- B20 PtAl [P213]: r2SCAN vF (rms) 5.84 10⁵ m/s, ħω_p,a 2.91 eV, plasma frequency for light polarized along b 2.91 eV, intraband plasma frequency for c-axis polarisation 2.91 eV
- FeB4 [Pnnm]: r2SCAN vF (rms) 2.83 10⁵ m/s, ħω_p,a 3.00 eV, plasma frequency for light polarized along b 3.24 eV, intraband plasma frequency for c-axis polarisation 2.37 eV
- ZrIrGe [Pnma]: r2SCAN vF (rms) 3.08 10⁵ m/s, ħω_p,a 2.58 eV, plasma frequency for light polarized along b 2.73 eV, intraband plasma frequency for c-axis polarisation 3.43 eV
- Y6MgNi2 [Immm]: r2SCAN vF (rms) 1.49 10⁵ m/s, ħω_p,a 1.66 eV, plasma frequency for light polarized along b 1.54 eV, intraband plasma frequency for c-axis polarisation 1.53 eV
- Y4SiSe3 [I4/mmm]: r2SCAN vF (rms) 7.11 10⁵ m/s, ħω_p,a 4.60 eV, plasma frequency for light polarized along b 4.60 eV, intraband plasma frequency for c-axis polarisation 3.53 eV
- Pr2W2C3 [C2/m]: r2SCAN vF (rms) 4.46 10⁵ m/s, ħω_p,a 3.04 eV, plasma frequency for light polarized along b 2.88 eV, intraband plasma frequency for c-axis polarisation 2.49 eV
- Cr5SiB2 [I4/mcm]: r2SCAN vF (rms) 2.04 10⁵ m/s, ħω_p,a 2.08 eV, plasma frequency for light polarized along b 2.08 eV, intraband plasma frequency for c-axis polarisation 1.32 eV
- Ge2Se3 [R-3m]: r2SCAN vF (rms) 5.54 10⁵ m/s, ħω_p,a 4.22 eV, plasma frequency for light polarized along b 4.22 eV, intraband plasma frequency for c-axis polarisation 3.37 eV, mean in-plane plasma energy ħω_p from r²SCAN 4.22 eV
- BiSb2Te4 [R-3m]: r2SCAN vF (rms) 7.70 10⁵ m/s, ħω_p,a 5.44 eV, plasma frequency for light polarized along b 5.44 eV, intraband plasma frequency for c-axis polarisation 3.66 eV, mean in-plane plasma energy ħω_p from r²SCAN 5.44 eV
- Ni3PdSi4 [P2_1/m]: r2SCAN vF (rms) 6.73 10⁵ m/s, ħω_p,a 5.42 eV, plasma frequency for light polarized along b 5.13 eV, intraband plasma frequency for c-axis polarisation 4.36 eV
- CaIn5O8 [F-43m]: r2SCAN vF (rms) 6.38 10⁵ m/s, ħω_p,a 2.66 eV, plasma frequency for light polarized along b 2.66 eV, intraband plasma frequency for c-axis polarisation 2.66 eV
- MgAg3Sn [P2_1/m]: r2SCAN vF (rms) 8.93 10⁵ m/s, ħω_p,a 5.60 eV, plasma frequency for light polarized along b 5.82 eV, intraband plasma frequency for c-axis polarisation 4.51 eV